Simulation summary

r²SCAN run on Sr4PtAu (P4/mmm, no. 123) finished: N(E_F) with SOC = 0.68 per eV per atom
r²SCAN run on PdAuBi (Cmcm, no. 63) finished: N(E_F) with SOC = 0.32 per eV per atom
r²SCAN run on Ti8Ir7Al15 (Imm2, no. 44) finished: N(E_F) with SOC = 0.46 per eV per atom, cohesive energy with SOC = 5.42 eV atom⁻¹
r²SCAN run on Ni3PtN (Pm-3m, no. 221) finished: N(E_F) with SOC = 0.96 per eV per atom, cohesive energy with SOC = 4.75 eV atom⁻¹
r²SCAN run on TiTa2Rh (P4mm, no. 99) finished: N(E_F) with SOC = 0.56 per eV per atom, cohesive energy with SOC = 6.62 eV atom⁻¹
r²SCAN run on Fe4Pt15Cu (P4/mmm, no. 123) finished: N(E_F) with SOC = 0.80 per eV per atom, cohesive energy with SOC = 5.22 eV atom⁻¹
r²SCAN run on Hf3Mn4Si4 (Immm, no. 71) finished: N(E_F) with SOC = 0.40 per eV per atom, cohesive energy with SOC = 5.12 eV atom⁻¹
r²SCAN+rVV10 run on PmErIn2Te4 (P2/m, no. 10) finished: N(E_F) with SOC = 0.03 per eV per atom